Computed values

Q: What does HSE06 on r2SCAN+rVV10 geometries give for Te-substituted 2H-WS2 (P63/mmc, 6.25% of the S sublattice, 2.3×10²¹ dopants/cm³) (layered bulk, neutral dopants in a periodic supercell, undoped r2SCAN+rVV10 lattice parameters, without SOC) (remark: not checked against measurements)?
A: The separation above the conduction band edge of the valley at 0.25 of the way from K to H, undoped host is 0.125 eV and the change on doping in the energy of the conduction valley at 0.25 of the way from K to H relative to the band edge is 0.179 eV.